Simulation summary

crystal	symmetry	theory	remark	computed minimum direct energy gap less the fundamental gap with the dielectric-dependent range-separated hybrid DD-RSH-CAM [eV]
rock-salt RbF	Fm-3m	DD-RSH-CAM with spin-orbit coupling	-	0.18
Li2Ba2AgAsTe2	P-3m1	DD-RSH-CAM with spin-orbit coupling	-	0.10
NaLiBe3O4	P-1	DD-RSH-CAM	-	0.15
SrSbO3	P21/c	DD-RSH-CAM with spin-orbit coupling	-	0.92
SrGa4Se7	Pmn2_1	DD-RSH-CAM with spin-orbit coupling	-	0.00
K2Ba3Mg2H12	R-3m	DD-RSH-CAM with spin-orbit coupling	-	0.05
perovskite LaZrO2N	-	DD-RSH-CAM with spin-orbit coupling	-	0.00
α-copper gallium oxide	-	DD-RSH-CAM with spin-orbit coupling	-	1.86
Sr5Ta4O15	P-3m1	DD-RSH-CAM with spin-orbit coupling	-	0.03
RbAgHfSeS2	P21/m	DD-RSH-CAM with spin-orbit coupling	-	0.04
LuBeAlO4	Pnma	DD-RSH-CAM with spin-orbit coupling	-	0.00
B-niobium pentoxide	-	DD-RSH-CAM with spin-orbit coupling	-	0.15
kesterite-type Cu2ZnSiTe4	-	DD-RSH-CAM with spin-orbit coupling	-	0.21
LiCuAlBS4	Pc	DD-RSH-CAM with spin-orbit coupling	-	0.16
LiAg2SbS4	Pmn2_1	DD-RSH-CAM with spin-orbit coupling	-	0.00
LuSn2NbO6	R3	DD-RSH-CAM with spin-orbit coupling	-	0.68
orthorhombic perovskite scandium aluminate	-	DD-RSH-CAM	-	0.18
calcium magnesium oxide	Pmmn	DD-RSH-CAM	-	0.00
KDyP2O7·2H2O	P2_1/c	DD-RSH-CAM	4f levels left out	0.00
BaSrCaMgSi2O8	P3m1	DD-RSH-CAM with spin-orbit coupling	-	0.05
Cu2Ga2TeSe3	C2	DD-RSH-CAM with spin-orbit coupling	-	0.00
LiPtRhO4	Imma	DD-RSH-CAM with spin-orbit coupling	-	0.00
bismuth triborate	Pca2_1	DD-RSH-CAM with spin-orbit coupling	-	0.04
Na3SrTaO5	P-1	DD-RSH-CAM with spin-orbit coupling	-	0.00